Within LDA, CdCl3Cs2F (#107) (remark: doubtful: it includes the strain energy of another functional's geometry) is found to have an enthalpy of formation of -1.95 eV per atom.

Within r²SCAN+rVV10, a neutral vacancy on the Te sublattice (V_Te) (site 6 of 7) in SeTe7W4 (#156) (36-atom cell, from the pure elements) (remark: doubtful: it includes the strain energy of another functional's geometry) is found to have a formation enthalpy of 3.17 eV.

Within PBEsol, Se on the S site (Se_S) in a sheet of GaS (1 in 18) is found to have an energy of substitution of 0.24 eV.

Within SevenNet-0 (machine-learned potential), FeNi3ZnAl3 (P4mm) is found to have a cell volume per atom of 12.0 Å3/atom.

Within PET-OMat-S (machine-learned potential), Fe4Mn3Pt (P4/mmm) is found to have an enthalpy of formation of 0.07 eV per atom.

A neutral vacancy on the N sublattice (V_N) (site 7 of 8) in Ge3N8Si3 (#6) (28-atom cell, from the pure elements) was studied in PBE+D3(BJ) (remark: doubtful: it includes the strain energy of another functional's geometry), where its formation enthalpy equals 2.12 eV.

The (11-20) surface of Al2NP (R3m) (6.9 Å film) was studied in PBE+D3(BJ), where its IP equals 5.14 eV.

Within WC, the (110) surface of MnPdNiAl (P4mm) (8.3 Å film) is found to have a net spin moment of 1.11 μB/atom.

A sheet of CrSiTe3 (R-3) (2 layers) was studied in r²SCAN+D3(BJ), where its largest atomic spin magnetic moment equals 3.320 μB.

Within PBEsol, a neutral vacancy on the Pt sublattice (V_Pt) in Cu3Au-type PbPt3 (32-atom cell) is found to have an average outward movement of the atoms coordinating the defect site of -0.041 Å and a maximum host-atom displacement of 0.157 Å.

beta-Si2Sr(110) surface (#141) (6.3 Å film) was studied in PBE+D4, where its DOS within ~0.2 eV of EF equals 0.356 states/eV per atom.

A sheet of NbSeTe (#164) (3 layers) was studied in PBE+rVV10L (remark: doubtful), where its work function Φ equals 5.35 eV.